compound & system & method & remark & initial-state Ga 1s binding-energy shift (relative to its element's mean in the defect-free film) [eV] & initial-state Ga 1s binding-energy shift (relative to the same atom without the defect) [eV] \\
\hline
amorphous InGaZnO4 & Ga atom (bonded to 4 O; 3.04 Å from the defect) at an O vacancy holding two H (charge 0; as two H on metals; the missing O was bonded to 1 Ga and 3 Zn; nearest metals Zn at 1.7 Å, Zn at 1.9 Å, Zn at 2.5 Å, Ga at 3.1 Å and In at 3.4 Å) & DFT (r2SCAN) & not checked against measurements; a learned potential made the glass; with the core hole its sign may differ & 0.10 & -0.11 \\